We ran PBE on Br substituting for S (next to 3 Al and 1 Ga) in GaAlS3 (P-1) (1 in 18) and found that its mean dopant–neighbour distance over the 4 closest atoms is 2.843 Å. Experimentally, undoped SiO2 (amorphous, fused silica) has a band gap of 8.9 eV. We ran PBEsol on the Ga_Si defect (site 3 of 4) in silica (C2, no. 5) (with 25% gallium) and found that its calculated largest gap near E_F is 5.398 eV and its calculated energy separation between the highest filled and lowest empty states is 0.000 eV.